Simulation summary

Compound; System; Theory; Remark; Result
a single Mg adatom at a close-packed step of Rh(100); -; transition-state theory on r2SCAN+rVV10 with PBEsol's prefactor; "this method missed its lab check on barriers; the program warned about an electronic state; the slab's magnetism may be an artefact"; "rate constant k(25 °C) per path for descent of the step by hopping 0.00029 s⁻¹; rate constant k(100 °C) per path for descent of the step by hopping 0.55 s⁻¹; rate constant k(250 °C) per path for descent of the step by hopping 2900 s⁻¹; rate constant k(400 °C) per path for descent of the step by hopping 340000 s⁻¹"
a single Nb adatom at an A step (with a square microfacet) of Ir(111); -; PBEsol; -; energy at the lower step edge relative to the terrace -1.517 eV
α-cristobalite SiO2(101) with 4.9 single silanols per nm²; reaction O-H* + VO(OiPr)3 → O-V(OH)(OiPr)3* (addition across a double bond), 1.63 nm² cell; r2SCAN+rVV10; not checked against measurements; "E_ads of the unreacted molecule (negative = bound) -1.32 eV; reaction energy with the separated reactants as the zero of energy, to the product -0.71 eV; reaction energy relative to the separated reactants, product at the best site found -1.06 eV"
amorphous Ga-Zn oxide (Ga:Zn = 2:1); "Zn atom (bonded to 4 O; 3.46 Å from the defect) at interstitial H (charge -1; as H on metal; nearest metals Ga at 1.6 Å, Zn at 2.1 Å, Zn at 2.8 Å, Ga at 2.9 Å and Zn at 3.5 Å)"; LAK on r2SCAN geometries; "such values missed their lab check; a learned potential made the glass; usually not the lowest form at this charge; includes a lasting rearrangement of the glass"; ⁶⁷Zn NMR quadrupolar coupling parameter C_Q -24.4 MHz